First-principles data

At the rev-vdW-DF2 level, acetic acid adsorbed on bare TiN(111), ending in Ti (coverage 1.08 × 10¹⁴ cm⁻², molecular state) (remark: the same calculation in r2SCAN+rVV10 missed its lab check; the program warned about an electronic state; may include a change of the slab's magnetic state; at best metastable, as a reacted form is lower in r2SCAN+rVV10) shows an adsorption energy (negative if bound) of -3.12 eV.

At the harmonic transition-state theory on r2SCAN+rVV10//rev-vdW-DF2 level, CH3C(O)NC* → CH3CO* + CN* on Ru(0001) (remark: the same calculation in rev-vdW-DF2 missed its lab check on barriers) shows a log10 of the forward rate constant in s⁻¹ (200 °C) of 4.2, a log10 of the forward rate constant in s⁻¹ (300 °C) of 5.7, a log10 of the forward rate constant in s⁻¹ (400 °C) of 6.8 and a log10 of the backward rate constant in s⁻¹ (300 °C, per site at unit coverages) of 4.2.

According to ωB97M-V//ωB97X-D3(BJ), anion dissociation (Ta(O)H2⁻ → Ta(O)H + H⁻, gas phase) (remark: not checked against measurements; a ground state's spin is unsure; spin-contaminated) has a dissociation energy at 0 K of 3.86 eV.

According to r²SCAN, a Ga atom (bonded to 4 O; 2.92 Å from the defect) at an O vacancy (charge +2; the missing O was bonded to 2 In and 1 Ga; nearest metals In at 2.3 Å, Ga at 2.9 Å, In at 3.0 Å, Ga at 3.7 Å and Ga at 3.8 Å) in non-crystalline InGaZnO4 (remark: not checked against measurements; a learned potential made the glass; without the cell's charged background, about 0.2 eV higher per unit of positive charge; with the core hole its sign may differ) has an initial-state Ga 1s binding-energy shift (relative to its element's mean in the defect-free film) of 0.07 eV and an initial-state Ga 1s binding-energy shift (relative to the same atom without the defect) of 0.10 eV.